## WTi2ReS8 (P-6m2)
PBE+D3(BJ) results
remark: doubtful
spin polarization near EF: 12.37 %
maximum spin magnetic moment on a single atom: 0.369 Bohr magnetons

## TaOsAgZn (P4mm), at p = 8 GPa
WC results
density of electronic states g(E) within roughly 0.2 eV on either side of the Fermi level: 0.513 states/eV per atom
average band velocity magnitude at EF: 3.949 10⁵ m/s

## IrNi2AgAl4 (P4/mmm)
PET-OMat-S (machine-learned potential) results
lowest zone-centre optic mode frequency (negative when imaginary): 78.10 cm-1

## LiNbS3 (P4mm)
HSE06 hybrid DFT results
remark: doubtful: so small a gap may close between the k-points
theoretical band gap: 0.10 eV

## ordered Ge0.5Si0.5C (R3m), lattice fixed to that of SnSiC2
BLYP results
remark: without LO-TO splitting
highest phonon wavenumber at q = 0 (without LO–TO splitting): 616 cm-1

## HfZrO4 (Cmmm)
SCAN results
volume per atom: 12.6 A^3/atom

## InBr (Cmcm), at p = 1.5 GPa
r2SCAN meta-GGA results
largest Br–ligand distance in the first coordination shell: 3.223 Å
ΔV/V: -6.838 %

## AlBN2 (P-6m2)
GW (G₀W₀@PBE) results
theoretical band gap: 4.24 eV

## Sn2GeSi3N8 (Pm), +1% biaxial strain in the (001) plane
GGA-PBEsol results
theoretical band gap: 1.92 eV

## Ta2ZrC3 (Immm)
GGA-PBEsol results
density of electronic states g(E) within roughly 0.2 eV on either side of the Fermi level: 0.288 states/eV per atom

## ordered Zr0.25Ti0.75O2 (Cm), -3% biaxial (100) strain at constant perpendicular cell length
GGA-PBE results
electron band mass: 1.73 m₀

## AlBNP (P-6m2), -1.5% [11-20] uniaxial strain
DFT-LDA results
total energy per atom referenced to zero strain: 3.924 meV/atom
uniaxial normal stress (compression negative): -5.946 GPa